| Formula | System | Theory | Remark | Cl–Hf bond length to the adsorbate [Å] | Accepted H-bond length (H···acceptor, O donor) [Å] |
|---|---|---|---|---|---|
| chlorinated α-Al2O3(0001) slab with a terminal Cl density of 5.1 nm⁻² and a bridging OH density of 5.1 nm⁻² | surface Cl atom (bonded to Hf of the adsorbate; accepting an H bond from O; level with the adsorbate-free surface's top heavy atom) beside the adsorbed product of the step O-H* + Hf(NEtMe)4 → O-Hf(NEtMe)3* + HNEtMe, 0.73 nm⁻² coverage | r2SCAN+rVV10 | the product may have lower forms | 2.48 | 2.21 |